First-principles data

the surface reaction cyclo[SiSiSi](ads) → SiSiSi(ads) on Ru(0001) was studied in harmonic transition-state theory on r2SCAN+rVV10//rev-vdW-DF2 (remark: the same calculation in rev-vdW-DF2 missed its lab check on barriers; an adsorbate's atoms are at most weakly bonded to each other), where its log10(k_f/s⁻¹) at 200 °C equals 7.8, its log10(k_f/s⁻¹) at 300 °C equals 8.7, its log10(k_f/s⁻¹) at 400 °C equals 9.3 and its log10 k_r (s⁻¹) for the reverse reaction at 300 °C equals 10.7.
Within harmonic transition-state theory on rev-vdW-DF2, the elementary step MoF6* + H* ⟶ MoF5* + HF* on H-precovered Mo(321) at 10.8 H per nm² (cell cross-section 1.11 nm^2) (remark: this method missed its lab check on clean surfaces' barriers; an adsorbed state may be short-lived; a ligand has nearly left the adsorbed molecule; the barrier may be too low, as DFT didn't follow the whole path; only an estimate, as no saddle converged; may be too fast, as any rise to the separated fragments isn't counted) is found to have a log10 of the site-normalized forward rate constant in s⁻¹ at unit coverages, 200 °C of -2.0, a log10 of the site-normalized forward rate constant in s⁻¹ at unit coverages, 300 °C of 0.8 and a log10 of the site-normalized forward rate constant in s⁻¹ at unit coverages, 400 °C of 2.8.